{"formula": "adsorbed HCl on clean GaN(101̄0)", "case": "coverage 1.01 per nm², reacted: split into Cl (on Ga) and H (on N), 1 Cl-H bond opened", "xc": "r2SCAN+rVV10", "remark": "not checked against measurements", "E_ads for reactive adsorption from the gas phase (negative if exothermic) [eV]": -3.16}
{"formula": "H₂S adsorbed on bare hexagonal La₂O₃(0001)", "case": "coverage 0.83 per nm², reacted: split into SH (on La) and H (on O), 1 S-H bond opened", "xc": "HSE06-D3//r2SCAN+rVV10", "remark": "not checked against measurements; other products may be lower", "E_ads for reactive adsorption from the gas phase (negative if exothermic) [eV]": -1.52}
{"formula": "SOCl₂/Si(100) adsorption system, bare p(2×2) substrate with buckled dimers", "case": "coverage 0.85 per nm², reacted: split into SO (on Si) and 2 × Cl (on Si), 2 S-Cl bonds opened", "xc": "HSE06-D3//r2SCAN+rVV10", "remark": "the same calculation in r2SCAN+rVV10 missed its lab check; other products may be lower", "E_ads for reactive adsorption from the gas phase (negative if exothermic) [eV]": -6.93}
{"formula": "SiH₄ adsorbate on a bare m-WO₃(001) slab", "case": "coverage 0.92 per nm², reacted: split into SiH3 (on O) and H (on O), 1 Si-H bond opened", "xc": "RPBE-D3//r2SCAN+rVV10", "remark": "not checked against measurements; electrons probably enter the slab's conduction band, so it's sensitive to the cell and method; other products may be lower", "E_ads for reactive adsorption from the gas phase (negative if exothermic) [eV]": -1.29}
{"formula": "acetic acid adsorbed on α-cristobalite SiO2(101) with 2.4 OSiMe3 and 2.4 OH per nm²", "case": "coverage 0.61 per nm², reacted: C3H7O2 (with CH3 from the surface, on Si)", "xc": "HSE06-D3//r2SCAN+rVV10", "remark": "not checked against measurements; one of several forms of this termination; other products may be lower", "E_ads for reactive adsorption from the gas phase (negative if exothermic) [eV]": -1.13}
{"formula": "SiH3(NMe2) adsorbed on bare wurtzite ZnO(10-10)", "case": "coverage 0.75 per nm², reacted: split into SiC2H8N (on O and Zn) and H (on Zn), 1 Si-H bond opened", "xc": "ωB97M-V//r2SCAN+rVV10", "remark": "not checked against measurements; other products may be lower", "E_ads for reactive adsorption from the gas phase (negative if exothermic) [eV]": -2.81}
{"formula": "CF2 adsorbed on θ-TaN(0001), with a full layer of NH in the places of the next N", "case": "coverage 1.12 per nm², reacted: CHF2 (with H from the surface, on N)", "xc": "vdW-DF2", "remark": "not checked against measurements; an idealized termination; other products may be lower", "E_ads for reactive adsorption from the gas phase (negative if exothermic) [eV]": -2.83}
{"formula": "HCOOH/CoSi₂(111) adsorption system, bare substrate with Si-Co-Si trilayer termination", "case": "coverage 0.91 per nm², reacted: split into OH (on Si) and CHO (on Co and Si), 1 C-O bond opened", "xc": "r2SCAN+rVV10", "remark": "not checked against measurements; other products may be lower", "E_ads for reactive adsorption from the gas phase (negative if exothermic) [eV]": -1.87}